When TlCu5Se3 [P4/mmm] (temperature: 800) is calculated with PET-MAD corrected by r2SCAN, by classical dynamics at 300 K, the linear thermal expansion coefficient at 300 K from molecular dynamics with a DFT-corrected potential is 27.6 ppm/K.